DFT results

MoRe (Cmmm) was studied in PET-OMAD-S (machine-learned potential), where its total energy with respect to the Cmm2 structure equals -20.30 meV/atom.
Within WC, WMo (Cmmm) (remark: doubtful: it includes the strain energy of another functional's geometry) is found to have a total energy with respect to the Cmm2 structure of -2.76 meV/atom.